Computed values

1. GdGeNi (Pnma): r²SCAN Ge 4s electron count per atom (filled states) 1.4, normalized first moment of the occupied Ge 4s projected density of states about EF -8.81 eV, Ge 4p electron count per atom (filled states) 3.1, normalized first moment of the occupied Ge 4p projected density of states about EF -2.68 eV
2. Be₂GeN₄Si (I4̄): r²SCAN N 2p electron count per atom (filled states) 4.3, band center ε_2p − E_VBM of occupied N states -2.94 eV
3. RuTe₂Ti₆ (P6̄2m): r²SCAN Te 5p electron count per atom (filled states) 4.3, normalized first moment of the occupied Te 5p projected density of states about EF -5.30 eV
4. Cs₃Nd₂PrTe₆ (C2/m): r²SCAN+rVV10 Cs 5p electron count per atom (filled states) 6.0, band center ε_5p − E_VBM of occupied Cs states -8.50 eV, Pr 5d electron count per atom (filled states) 1.8, Nd 5d electron count per atom (filled states) 1.8, Te 5s electron count per atom (filled states) 1.7, band center ε_5s − E_VBM of occupied Te states -10.00 eV
5. (2,2'-bipyridine)tetrachloroplatinum(IV) (PtC₁₀N₂H₈Cl₄) (P1̄): r²SCAN+rVV10 C 2p electron count per atom (filled states) 2.8, band center ε_2p − E_VBM of occupied C states -5.80 eV, Cl 3p electron count per atom (filled states) 5.3, band center ε_3p − E_VBM of occupied Cl states -2.86 eV
6. C₅H₉BCl₃CuNO₃ (Cc): r²SCAN+rVV10 N 2p electron count per atom (filled states) 3.5, band center ε_2p − E_VBM of occupied N states -7.58 eV, H 1s electron count per atom (filled states) 0.5, band center ε_1s − E_VBM of occupied H states -7.11 eV, Cu 3d electron count per atom (filled states) 9.3, band center ε_3d − E_VBM of occupied Cu states -1.95 eV
7. C₁₄H₁₈O₁₀S₂ (P1̄): r²SCAN+rVV10 C 2p electron count per atom (filled states) 2.6, band center ε_2p − E_VBM of occupied C states -4.79 eV, H 1s electron count per atom (filled states) 0.6, band center ε_1s − E_VBM of occupied H states -5.27 eV, O 2p electron count per atom (filled states) 4.7, band center ε_2p − E_VBM of occupied O states -3.40 eV
8. Ba6BiAs2Br3 (C2/m): r²SCAN+rVV10 As 4s electron count per atom (filled states) 1.8, band center ε_4s − E_VBM of occupied As states -8.83 eV, As 4p electron count per atom (filled states) 5.0, band center ε_4p − E_VBM of occupied As states -0.90 eV, Br 4p electron count per atom (filled states) 5.8, band center ε_4p − E_VBM of occupied Br states -4.67 eV
9. Mo₃N₂ (R3̄m): r²SCAN Mo 4d electron count per atom (filled states) 4.7, normalized first moment of the occupied Mo 4d projected density of states about EF -3.30 eV, N 2p electron count per atom (filled states) 4.0, normalized first moment of the occupied N 2p projected density of states about EF -5.98 eV
10. Au₇Ca₃Sn₄ (Imm2): r²SCAN Au 5d electron count per atom (filled states) 9.7, normalized first moment of the occupied Au 5d projected density of states about EF -4.78 eV, Sn 5s electron count per atom (filled states) 1.6, normalized first moment of the occupied Sn 5s projected density of states about EF -7.71 eV, Sn 5p electron count per atom (filled states) 3.2, normalized first moment of the occupied Sn 5p projected density of states about EF -3.29 eV
11. Pd₃Pt₄Ru (I4/mmm): r²SCAN Ru 4d electron count per atom (filled states) 7.0, normalized first moment of the occupied Ru 4d projected density of states about EF -3.15 eV, Pd 4d electron count per atom (filled states) 9.2, normalized first moment of the occupied Pd 4d projected density of states about EF -2.87 eV, Pt 5d electron count per atom (filled states) 8.9, normalized first moment of the occupied Pt 5d projected density of states about EF -3.36 eV
12. Al₂MgSe₂Te₂ (P1): r²SCAN+rVV10 Al 3p electron count per atom (filled states) 1.8, Te 5s electron count per atom (filled states) 1.7, band center ε_5s − E_VBM of occupied Te states -10.45 eV, Te 5p electron count per atom (filled states) 4.6, band center ε_5p − E_VBM of occupied Te states -1.74 eV, Se 4p electron count per atom (filled states) 4.8
13. FeSe₄V₂ (Cm): r²SCAN Fe 3d electron count per atom (filled states) 6.3, band center ε_3d − E_VBM of occupied Fe states -3.75 eV, V 3d electron count per atom (filled states) 3.8, band center ε_3d − E_VBM of occupied V states -1.76 eV, Se 4p electron count per atom (filled states) 4.7, band center ε_4p − E_VBM of occupied Se states -3.34 eV
14. Ra3MnThS6 (R-3c): r²SCAN+rVV10 Mn 3d electron count per atom (filled states) 5.3, band center ε_3d − E_VBM of occupied Mn states -2.60 eV, Th 6d electron count per atom (filled states) 2.4, Th 5f electron count per atom (filled states) 0.7, band center ε_5f − E_VBM of occupied Th states -1.82 eV, S 3p electron count per atom (filled states) 5.1
15. C₁₈H₄CuF₁₀N₂O₄ (P1̄): r²SCAN+rVV10 N 2p electron count per atom (filled states) 3.2, band center ε_2p − E_VBM of occupied N states -5.27 eV, H 1s electron count per atom (filled states) 0.6, band center ε_1s − E_VBM of occupied H states -6.40 eV, F 2p electron count per atom (filled states) 5.2, band center ε_2p − E_VBM of occupied F states -6.23 eV
16. Na2UZrN4 (P2/m): r²SCAN U 6d electron count per atom (filled states) 2.0, band center ε_6d − E_VBM of occupied U states -3.19 eV, U 5f electron count per atom (filled states) 2.6, band center ε_5f − E_VBM of occupied U states -1.69 eV, Zr 4d electron count per atom (filled states) 2.1, band center ε_4d − E_VBM of occupied Zr states -2.81 eV
17. La₂O₆W (C2/c): r²SCAN La 5d electron count per atom (filled states) 1.1, band center ε_5d − E_VBM of occupied La states -2.51 eV, La 4f electron count per atom (filled states) 0.2, band center ε_4f − E_VBM of occupied La states -1.42 eV, W 5d electron count per atom (filled states) 3.1, band center ε_5d − E_VBM of occupied W states -4.49 eV
18. Ag₄BiIn (F4̄3m): r²SCAN Ag 4d electron count per atom (filled states) 9.8, normalized first moment of the occupied Ag 4d projected density of states about EF -4.80 eV, In 5s electron count per atom (filled states) 1.6, normalized first moment of the occupied In 5s projected density of states about EF -4.75 eV, In 5p electron count per atom (filled states) 2.0, normalized first moment of the occupied In 5p projected density of states about EF -3.29 eV
19. WNiRhPt (I-4m2): r²SCAN Pt 5d electron count per atom (filled states) 8.8, normalized first moment of the occupied Pt 5d projected density of states about EF -4.56 eV
20. BiK₂NpO₆ (Fm3̄m): r²SCAN Np 6d electron count per atom (filled states) 1.8, band center ε_6d − E_VBM of occupied Np states -3.62 eV, Np 5f electron count per atom (filled states) 3.5, band center ε_5f − E_VBM of occupied Np states -2.51 eV, O 2p electron count per atom (filled states) 4.7, band center ε_2p − E_VBM of occupied O states -2.48 eV
21. antiperovskite Ca3SnO (Pm-3m): r²SCAN Sn 5s electron count per atom (filled states) 1.7, band center ε_5s − E_VBM of occupied Sn states -7.19 eV, Sn 5p electron count per atom (filled states) 4.5, band center ε_5p − E_VBM of occupied Sn states -1.69 eV, O 2p electron count per atom (filled states) 5.4, band center ε_2p − E_VBM of occupied O states -4.95 eV
22. GaOSc₄Sn (Cmcm): r²SCAN Sn 5s electron count per atom (filled states) 1.4, normalized first moment of the occupied Sn 5s projected density of states about EF -7.89 eV, Sn 5p electron count per atom (filled states) 3.4, normalized first moment of the occupied Sn 5p projected density of states about EF -2.44 eV, O 2p electron count per atom (filled states) 4.9, normalized first moment of the occupied O 2p projected density of states about EF -6.72 eV
23. AcTiO3Cl (C2/m): r²SCAN O 2p electron count per atom (filled states) 4.8, band center ε_2p − E_VBM of occupied O states -1.65 eV, Cl 3p electron count per atom (filled states) 5.4, band center ε_3p − E_VBM of occupied Cl states -1.98 eV
24. MnCu5Ge2 (P4/mmm): r²SCAN Ge 4p electron count per atom (filled states) 3.4, normalized first moment of the occupied Ge 4p projected density of states about EF -4.28 eV